{"compound": "HfTaC2", "space_group": "R-3m", "method": "the RPA on formation and cohesion (on r2SCAN's orbitals)", "formation energy by the RPA [eV per atom]": -0.94, "cohesive energy by the RPA [eV per atom]": 8.10}
{"compound": "Sn₇Tl₅LiCs₆", "space_group": "Cm", "method": "HSE06", "calculated band gap [eV]": 1.09}
{"compound": "Al₁₀Mn₃", "space_group": "P6₃/mmc", "system": "(10-11) surface", "method": "r2SCAN", "surface energy [J/m²]": 1.47}
{"compound": "ZrAl₂N₃", "space_group": "R3m", "method": "r2SCAN", "volume [Å³ per atom]": 11.1}
{"compound": "CrTc2O2F7", "space_group": "C2/c", "method": "r2SCAN+U", "largest atomic moment [μB]": 2.40, "magnetisation [T]": 0.00, "lead of parallel spins over the best other order [meV per magnetic atom]": -252}
{"compound": "Ni₂MgGeO₅", "space_group": "Imma", "method": "r2SCAN+U", "net moment [μB per atom]": 0.11}
{"compound": "GeIr₂O₆", "space_group": "P2₁/c", "method": "r2SCAN", "volume [Å³ per atom]": 10.2}
{"compound": "CoWB", "space_group": "Pnma", "system": "(101) surface, without spin polarization", "method": "r2SCAN", "surface energy [J/m²]": 3.98}
{"compound": "OsNaCs₂O₆", "space_group": "Fmm2", "method": "r2SCAN", "remark": "the magnetic order is undecided", "net moment [μB per atom]": 0.10}
{"compound": "PdSiTeO₆", "space_group": "P312", "method": "HSE06", "calculated least direct gap [eV]": 3.63}
{"compound": "Ba2(AsO4)F", "space_group": "P21/c", "method": "r2SCAN", "volume [Å³ per atom]": 18.4}
{"compound": "Ge2WO7", "space_group": "P21", "method": "r2SCAN+rVV10", "density [g/cm³]": 7.21, "energy above competing phases [meV/atom]": 35, "cohesive energy [eV/atom]": 5.69}
{"compound": "Sr2YMnO5", "space_group": "P4/nmm", "method": "r2SCAN+U", "energy of formation [eV per atom]": -3.04}
{"compound": "ScF₃", "space_group": "P3₁21", "method": "r2SCAN", "calculated band gap [eV]": 6.58}
{"compound": "Mn2SnSiO6", "space_group": "Pna21", "method": "r2SCAN+U+rVV10", "net moment [μB per atom]": 0.00}
{"compound": "MnCr2VTe6", "space_group": "R-3", "system": "(2-1-16) surface", "method": "r2SCAN", "surface energy [J/m²]": 0.43}